## CuNi2Br6 in P-1
r2SCAN+U+rVV10 results
m*_DOS,h: 2.3 m_0
effective density of states at the valence band edge at 300 K: 8.9e+19 cm⁻³
ΔE to next VB (same spin): 0.05 eV

## In2La3Mg3Pd in P-62m, #189
r²SCAN results
remark: metallic, and in good metals electrons carry most of the heat
Pugh's ratio B/G: 2.19
longitudinal sound velocity: 3.84 km/s
shear sound velocity: 2.05 km/s
average elastic wave velocity v_m: 2.29 km/s
Debye temp.: 226 K
κ_L,min: 0.49 W/(m K)